DFT results

DFT (PBEsol) gives ordered AgHgPSe₂.₅S₁.₅ in P1 a directional harmonic mean hole mass ⟨1/m_h*⟩⁻¹ of 0.781 mₑ, a shear modulus (VRH average) of 16.73 GPa, a Hill-averaged Young's modulus of 43.35 GPa, a maximum phonon frequency at Γ (simulation cell) of 508.7 cm-1, an enthalpy of mixing ΔH_mix from the Pc end members AgHgPS₄ and AgHgPSe₄ of 2.984 meV per atom and a ν_H of 0.296. r2SCAN meta-GGA gives ScSeF in P4/nmm a directional harmonic mean hole mass ⟨1/m_h*⟩⁻¹ of 0.470 mₑ. PBEsol+U predicts that Zr2Co2BiSb in P-4m2 (1 + 1 superlattice) (remark: doubtful) has a directional harmonic mean hole mass ⟨1/m_h*⟩⁻¹ of 0.481 mₑ. HSE06 hybrid DFT gives Pb₃SrO₄ in I4mm (remark: doubtful) a directional harmonic mean hole mass ⟨1/m_h*⟩⁻¹ of 2.104 mₑ. OFR2 predicts that LiLuSi2O6 in R-3 has a directional harmonic mean hole mass ⟨1/m_h*⟩⁻¹ of 1.692 mₑ. r2SCAN meta-GGA gives Ti2Pd2GeSi in R3m a directional harmonic mean hole mass ⟨1/m_h*⟩⁻¹ of 0.809 mₑ. TASK gives CdK₂Rb₂P₂ in R3̄m a directional harmonic mean hole mass ⟨1/m_h*⟩⁻¹ of 2.865 mₑ. r2SCAN meta-GGA predicts that ordered Ga₀.₂₅Al₀.₇₅P₀.₂₅Sb₀.₇₅ in Cm has a directional harmonic mean hole mass ⟨1/m_h*⟩⁻¹ of 0.197 mₑ. HSE06 hybrid DFT gives AlCuSi₂O₆ in R32 (remark: doubtful) a directional harmonic mean hole mass ⟨1/m_h*⟩⁻¹ of 2.790 mₑ. HSE12s predicts that Hf₂Hg₃Cs₂S₈ in P1̄ (remark: doubtful) has a directional harmonic mean hole mass ⟨1/m_h*⟩⁻¹ of 1.725 mₑ. DFT (PBEsol) predicts that Pb4Cd2Se3S3 in C2 (remark: doubtful: it relaxed to a cell whose proportions differ from the given one's by over 8%) has a directional harmonic mean hole mass ⟨1/m_h*⟩⁻¹ of 0.222 mₑ, a maximum phonon frequency at Γ (simulation cell) of 212.4 cm-1 and an enthalpy of mixing ΔH_mix from the Immm end members Pb₂CdS₃ and Pb₂CdSe₃ of 6.274 meV per atom. mBJ predicts that Hg₂AgBSe₄ in I4̄ (remark: doubtful) has a directional harmonic mean hole mass ⟨1/m_h*⟩⁻¹ of 0.230 mₑ. DFT (PBEsol) gives P₂Te₅ in Fdd2 a directional harmonic mean hole mass ⟨1/m_h*⟩⁻¹ of 0.376 mₑ. DFT (PBEsol) gives Au₃AgCsRbP₂ in Cm a directional harmonic mean hole mass ⟨1/m_h*⟩⁻¹ of 0.268 mₑ, a shear modulus (VRH average) of 5.48 GPa, a Hill-averaged Young's modulus of 15.60 GPa, a maximum phonon frequency at Γ (simulation cell) of 447.3 cm-1, an enthalpy of mixing ΔH_mix from the I4̄m2 end members RbCsAu₄P₂ and RbCsAg₄P₂ of -3.617 meV per atom and a ν_H of 0.423. DFT (PBEsol) predicts that Zr₃Si₄C₇ in R3m has a directional harmonic mean hole mass ⟨1/m_h*⟩⁻¹ of 1.521 mₑ. DFT-LDA gives Ba₂AlNbO₆ (barium aluminum niobate) in Fm3̄m (remark: doubtful) a directional harmonic mean hole mass ⟨1/m_h*⟩⁻¹ of 1.145 mₑ. r2SCAN meta-GGA gives CdK₂GeS₄ in I4̄ a directional harmonic mean hole mass ⟨1/m_h*⟩⁻¹ of 1.006 mₑ. DFT (PBEsol) gives CdBeGe₂P₄ in I4̄ a directional harmonic mean hole mass ⟨1/m_h*⟩⁻¹ of 0.221 mₑ. mBJ gives ZnSiN₂ (zinc silicon nitride) in R3̄m (+0.8% uniaxial strain along [0001]) a directional harmonic mean hole mass ⟨1/m_h*⟩⁻¹ of 0.736 mₑ. r2SCAN+D3(BJ)+SOC predicts that Nb₂TaTe₆H₃ in Cm (remark: doubtful) has a directional harmonic mean hole mass ⟨1/m_h*⟩⁻¹ of 1.750 mₑ. vdW-DF2 predicts that ordered RbNa₀.₅Li₀.₅ZnSe₂ in C222 (remark: doubtful) has a directional harmonic mean hole mass ⟨1/m_h*⟩⁻¹ of 1.201 mₑ. DFT (PBEsol) predicts that In2C3N6 in C2/m (remark: doubtful) has a directional harmonic mean hole mass ⟨1/m_h*⟩⁻¹ of 2.626 mₑ. DFT-LDA predicts that Zn₃SSeTe in Imm2 has a directional harmonic mean hole mass ⟨1/m_h*⟩⁻¹ of 0.228 mₑ. vdW-DF-C09 gives SnRbCsBrCl₃I₂ in C2 a directional harmonic mean hole mass ⟨1/m_h*⟩⁻¹ of 1.032 mₑ.